DFT results

r2SCAN meta-GGA gives a zinc-on-gallium substitution (site 2 of 5) in Ga₅In₂P₄As₃ in Cm, monoclinic (sublattice concentration 1/10) a ΔE_sub of 0.83 eV. MACE-MPA-0 (machine-learned potential) gives a calcium-on-lithium substitution in LiO₈ in P-1, triclinic (sublattice concentration 1/4) (remark: doubtful: it includes the strain energy of another functional's geometry) a ΔE_sub of -2.39 eV.